{"compound": "Al3Sc", "space_group": "Pm-3m", "system": "L12 structure, in tension along [111], other stresses relaxed", "method": "RPBE", "true tensile stress (at 30% tensile strain) [GPa]": 13.6, "true tensile stress (at 32.5% tensile strain) [GPa]": 13.4, "true tensile stress (at 35% tensile strain) [GPa]": 13.1}
{"compound": "InGaZnO4", "space_group": "P2/m", "system": "Li on Zn's site, with its cations ordered, in its lowest form at each charge", "method": "DFT-HSE06", "remark": "not checked against measurements", "relaxation volume (charge +1, Fermi level at the valence band top) [Å³]": 2.8, "relaxation volume (charge +1, Fermi level at the conduction band bottom) [Å³]": 6.5}
{"compound": "(3NH2 + NH3)/AlN(0001) with one adsorbate on each top-layer Al", "system": "B atom (bonded to 3 F, and to N of the surface) of intact adsorbed BF3, coverage 1.00 per nm²", "method": "PBEsol ΔSCF on r2SCAN+rVV10 geometries", "remark": "its lab check passed, but had no case like this; the slab has an unscreened polarization field; the slab's own field lowers the top's lines by roughly 0.55 eV against the substrate's", "core-level B 1s binding energy (from the vacuum level of the adsorbate-free surface, calibrated to one measured line) [eV]": 197.56}
{"compound": "4H-SiC(0001), with one H on each top Si atom, after adsorbing 4.1 HF per nm²", "system": "removal of one surface atom as SiF4(g), 0.98 nm² cell", "method": "rev-vdW-DF2//r2SCAN+rVV10", "remark": "not checked against measurements; a rebuilt layer, which a real surface needn't reach; an upper bound; on the hexagonally stacked one of this polytype's two terraces", "removal energy (at the easiest site found, with any ligands taken from the surface) [eV]": 2.66}
{"compound": "β-Si3N4(0001) with 6.0 NH2 and 6.0 NH per nm²", "system": "etch step (*N)2(*NH)SiF + HF(g) → (*N)2SiF2···*NH2 (HF adding across the Si-N back bond (to *NH); biaxially strained by -2%), 1.44 nm² cell", "method": "HSE06-D3(BJ)//r2SCAN+rVV10 with a ωB97M-V cluster correction", "remark": "not checked against measurements", "adsorption energy before reaction (negative if bound) [eV]": -0.45, "reaction energy (from the separated reactants to the product) [eV]": 0.26}
{"compound": "HfO2", "space_group": "Pca21", "system": "Cr migration by the interstitial mechanism, path: the lowest for long-range travel along one line, charge +3", "method": "DFT-PBEsol", "remark": "not checked against measurements", "migration barrier [eV]": 3.03, "migration volume (positive if pressure raises the barrier) [Å³]": -3.2}
{"compound": "MoH* → Mo* + H* on Mo(111)", "method": "rev-vdW-DF2", "remark": "this method puts whole depositions too far uphill", "reaction energy (each species adsorbed separately) [eV]": 0.06}
{"compound": "slab of Si(111) whose top-layer atoms are each capped with one H", "system": "etch step (*Si)GeH2F + H2O(g) → *SiH + GeH2F(OH)(g) (H2O breaking the last Ge-Si back bond), 1.15 nm² cell", "method": "HSE06-D3(BJ)//r2SCAN+rVV10 with a CCSD(T) cluster correction", "remark": "not checked against measurements", "adsorption energy before reaction (negative if bound) [eV]": -0.26, "reaction energy (from the separated reactants to the separated products) [eV]": 0.16, "reaction energy (from the separated reactants to the adsorbed products, before desorption) [eV]": -0.06, "desorption energy of the gaseous product [eV]": 0.22}
{"compound": "ZnF2(110) with one added ZnF2 unit", "system": "reaction Zn* + 2 F* + 2 Al(CH3)3(g) → Zn(CH3)2(g) + 2 AlF(CH3)2(g) at the added Zn atom (originally bonded to 5 F), 1.65 nm² cell", "method": "HSE06-D3(BJ)//r2SCAN+rVV10", "remark": "r2SCAN+rVV10 missed its lab check on which materials etch", "overall reaction energy per atom removed [eV]": -0.30}
{"compound": "dissociation of adsorbed CHC into adsorbed C2 and H on N-precovered Ru(0001) (5.9 N atoms per nm²)", "system": "1.02 nm² cell", "method": "RPBE//rev-vdW-DF2", "remark": "not checked against measurements; the layer rearranges into a higher form than its reference, and a lower one may exist", "reaction energy (each species adsorbed separately) [eV]": 0.72}
{"compound": "wurtzite Al0.67Sc0.33N with Y on 8.33% of the cation sites", "system": "(0001) film at 0% biaxial strain, one quasi-random Al28Sc16Y4N48 cell", "method": "r2SCAN+rVV10", "remark": "this method missed its lab check", "electromechanical coupling kt² [%]": 21.9}
{"compound": "acidic hydrolysis of SiCl3-Cl with H3O⁺ in aqueous solution (Si–Cl bond scission)", "system": "3 further explicit waters, etchant at 1 mol/L, associative path", "method": "r2SCAN-D4/SMD//B3LYP-D4", "remark": "this method missed its lab check; probably too high, as the hydronium must stay beside the bond", "Gibbs energy of the reactant complex relative to the separated reactants (25 °C) [kJ/mol]": 46.2, "Gibbs energy of the first transition state relative to the separated reactants (Si-O forms, 25 °C) [kJ/mol]": 80.3, "Gibbs energy of the intermediate relative to the separated reactants (adduct, 25 °C) [kJ/mol]": 65.9, "Gibbs energy of the second transition state relative to the separated reactants (Si-Cl breaks and 2 H transfers, 25 °C) [kJ/mol]": 72.0, "Gibbs energy of the product complex relative to the separated reactants (25 °C) [kJ/mol]": 16.4}
{"compound": "pair of neutral Re and Hg atoms in vacuum", "system": "lowest electronic state found, the interaction energy over the bare nuclei's repulsion", "method": "scalar-relativistic r2SCAN", "remark": "not checked against measurements", "screening function (1 Å apart)": 0.00386, "screening function (1.1 Å apart)": 0.00268}
{"compound": "pair of neutral O and Kr atoms in vacuum", "system": "lowest electronic state found, the interaction energy over the bare nuclei's repulsion", "method": "scalar-relativistic r2SCAN", "remark": "not checked against measurements", "screening function (0.15 Å apart)": 0.348, "screening function (0.2 Å apart)": 0.269, "screening function (0.25 Å apart)": 0.217, "screening function (0.3 Å apart)": 0.172, "screening function (0.35 Å apart)": 0.137, "screening function (0.4 Å apart)": 0.110}
{"compound": "an isolated pair of neutral F and Bi atoms", "system": "lowest electronic state found, relative to the separate atoms", "method": "scalar-relativistic ωB97M-V", "remark": "not checked against measurements", "interaction energy (0.25 Å apart) [eV]": 7255.8, "interaction energy (0.3 Å apart) [eV]": 4681.3, "interaction energy (0.35 Å apart) [eV]": 3167.3, "interaction energy (0.4 Å apart) [eV]": 2227.6, "interaction energy (0.45 Å apart) [eV]": 1607.4, "interaction energy (0.5 Å apart) [eV]": 1178.6}
{"compound": "S substituting for Si at the coincidence interface of B20 CoSi(001) with Ta-terminated WC-type TaN(0001)", "system": "most stable site, one solute atom per 1.54 nm², matched at 8:21 surface cells, rotated by 0°, TaN strained by -0.5% and -1.5%", "method": "DFT-r2SCAN", "remark": "an idealized interface, with no sites tried inside the TaN; the host has moments that may be an artifact; the interface was relaxed in a higher electronic state", "shortest S-Co distance from the solute [Å]": 2.13, "shortest S-Ta distance from the solute [Å]": 2.34, "shortest S-Si distance from the solute [Å]": 2.53, "Bader charge of the S solute [e]": -0.86, "Voronoi volume of the S solute [Å³]": 11.2}
{"compound": "unsupported 8-cation-layer Hf0.5Zr0.5O2 (112) slab cleaved from the tetragonal P42/nmc phase", "system": "indexed on a 3.6 × 3.6 × 5.2 Å cell, Hf and Zr in alternate planes, with 3 NH3 taken up on each face per 37 Å² cell", "method": "r2SCAN+rVV10", "remark": "not checked against measurements; it may have no barrier to the lower form; only metastable", "mean Bader charge of O bound to 3 cations (at the surface) [e]": -1.31, "mean bond length of OH bound to 2 cations (at the surface) [Å]": 2.20, "mean Bader charge of OH bound to 2 cations (at the surface) [e]": -0.74}
{"compound": "perovskite SrZrO3 with 4 Ba for Sr in 8 formula units", "system": "one quasi-random cell, stress-free, space group Pmm2, pseudocubic axes a ≤ b ≤ c, single domain at 0 K and fixed strain", "method": "DFT (LDA)", "remark": "not checked against measurements; its symmetry isn't settled", "permittivity between fields of ±1 MV/cm (along a)": 61.8, "polarization induced by 1 MV/cm (along a) [μC/cm²]": 5.38, "energy density stored at 1 MV/cm (along a) [J/cm³]": 2.43}
{"compound": "amorphous oxide with a metal composition of In:Ga:Zn = 2:1:2", "system": "In atom (bonded to 6 O; 3.59 Å from the defect) at an O vacancy holding two H (charge +2; as one H on metal and a hydroxyl; the missing O was bonded to 1 In, 1 Ga and 2 Zn; nearest metals Zn at 1.8 Å, Zn at 2.0 Å, Ga at 2.2 Å, In at 2.9 Å and Zn at 3.3 Å)", "method": "DFT-r2SCAN", "remark": "not checked against measurements; a learned potential made the glass; without the cell's charged background, about 0.2 eV higher per unit of positive charge; with the core hole its sign may differ", "initial-state In 1s binding-energy shift (relative to its element's mean in the defect-free film) [eV]": 0.07, "initial-state In 1s binding-energy shift (relative to the same atom without the defect) [eV]": 0.10}
{"compound": "reaction H2* → 2 H* on Si-terminated ZrSi2(021) (axes c < a < b)", "method": "harmonic transition-state theory on optB88-vdW//rev-vdW-DF2", "remark": "the same calculation in rev-vdW-DF2 missed its lab check on barriers", "log10 of the forward rate constant in s⁻¹ (200 °C)": 10.1, "log10 of the forward rate constant in s⁻¹ (300 °C)": 10.5, "log10 of the forward rate constant in s⁻¹ (400 °C)": 10.9, "log10 of the backward rate constant in s⁻¹ (300 °C, per site at unit coverages)": 2.1, "log10 of the reaction probability per collision from the gas (300 °C)": -3.8}
{"compound": "gaseous MnI(CO)", "system": "name: carbonyliodomanganese", "method": "ωB97M-V without VV10//ωB97X-D3(BJ)", "remark": "not checked against measurements", "mean static electronic polarizability [Å³]": 15.0}
{"compound": "amorphous oxide of In and Zn in the atomic ratio 1:1", "system": "H atom (neighbours Zn at 1.76 Å (which has 4 O), Zn at 1.83 Å (4 O); nearest O at 2.39 and 2.43 Å) with the most spin in its sphere at interstitial H (charge 0; as H on metal; nearest metals Zn at 1.8 Å, Zn at 1.8 Å, In at 2.9 Å, In at 3.0 Å and Zn at 3.2 Å)", "method": "HSE06 on r2SCAN geometries", "remark": "a learned potential made the glass; the structure isn't a minimum in HSE06; this form is never the stable one in HSE06", "net s spin on the atom (in its PAW sphere) [electrons]": 0.227}
{"compound": "added Bi atom in organosilicate glass (SiCOH), methyl-to-silicon ratio 2:3", "system": "charge +2, mean over cells' lowest sites", "method": "DFT-r2SCAN", "remark": "the glass is a bond-switching model", "Bader charge of Bi [e]": 1.49, "net spin moment [μB]": 1}
{"compound": "gas-phase ion-pair formation e⁻ + SnMe3(acac) → SnMe3⁺ + acac⁻ + e⁻", "system": "acac: acetylacetonato", "method": "r2SCAN-D4//ωB97X-D3(BJ)", "remark": "not checked against measurements", "thermochemical threshold energy at 0 K [eV]": 6.85}